{"formula": "A15 Ti3Hg", "sg": "Pm-3n", "xc": "r2SCAN, from the Fermi surface", "mean plasma energy ħω_p [eV]": 2.27}
{"formula": "Pd5ZnS", "sg": "P4/mmm", "xc": "r2SCAN, from the Fermi surface", "mean plasma energy ħω_p [eV]": 2.86}
{"formula": "NiAs-type scandium monotelluride", "xc": "PBEsol, from the Fermi surface", "mean plasma energy ħω_p [eV]": 3.20}
{"formula": "HgSbAs", "sg": "R3m", "xc": "r2SCAN+rVV10, from the Fermi surface", "mean plasma energy ħω_p [eV]": 2.54}
{"formula": "Ir2TiAl", "sg": "I4/mmm", "xc": "r2SCAN, from the Fermi surface", "mean plasma energy ħω_p [eV]": 4.87}
{"formula": "Ni4Ga3Si", "sg": "R3", "xc": "r2SCAN, from the Fermi surface", "mean plasma energy ħω_p [eV]": 4.20}
{"formula": "strontium disilicide (SrSi2)", "sg": "P-3m1", "xc": "r2SCAN, from the Fermi surface", "mean plasma energy ħω_p [eV]": 2.99}
{"formula": "Ti3In2", "sg": "P4/m", "xc": "r2SCAN, from the Fermi surface", "mean plasma energy ħω_p [eV]": 1.56}
{"formula": "Hf2MoIr", "sg": "Fm-3m", "xc": "r2SCAN, from the Fermi surface", "mean plasma energy ħω_p [eV]": 5.36}
{"formula": "Li2YTa2O7", "sg": "I4/mmm", "xc": "r2SCAN, from the Fermi surface", "mean plasma energy ħω_p [eV]": 2.80}
{"formula": "hP16-tungsten triboride", "sg": "P6_3/mmc", "xc": "r2SCAN, from the Fermi surface", "mean plasma energy ħω_p [eV]": 2.89}
{"formula": "CsCl-type YAu", "xc": "r2SCAN+rVV10, from the Fermi surface", "mean plasma energy ħω_p [eV]": 5.64}